Computed values

Calculations on the reaction N-H* + SiH3(NEt2) → N-SiH3* + HNEt2 (first ligand exchange) on β-Si3N4(0001) with 6.0 NH2 and 6.0 NH per nm² (1.50 nm² cell) with transition-state theory on HSE06-D3(BJ)//r2SCAN+rVV10 (remark: r2SCAN+rVV10 missed its lab check on barriers) yield a log10 of the rate constant of crossing the barrier in s⁻¹ (from the adsorbed state, 100 °C) of -3.5, a log10 of the rate constant of crossing the barrier in s⁻¹ (from the adsorbed state, 200 °C) of -0.3, a log10 of the rate constant of crossing the barrier in s⁻¹ (from the adsorbed state, 300 °C) of 1.8 and a log10 of the rate constant of crossing the barrier in s⁻¹ (from the adsorbed state, 400 °C) of 3.3.